amorphous Ti73Pb27 oxide was studied in r2SCAN+rVV10 (remark: a learned potential made the glass), where its harmonic heat capacity (100 K) equals 0.186 J/(g K), its harmonic heat capacity (150 K) equals 0.275 J/(g K), its harmonic heat capacity (200 K) equals 0.345 J/(g K), its harmonic heat capacity (250 K) equals 0.397 J/(g K), its harmonic heat capacity (300 K) equals 0.435 J/(g K) and its harmonic heat capacity (400 K) equals 0.484 J/(g K).

Within r2SCAN+rVV10, amorphous Zr78La22 oxide (remark: a learned potential made the glass) is found to have a harmonic heat capacity (500 K) of 0.493 J/(g K) and a harmonic heat capacity (600 K) of 0.508 J/(g K).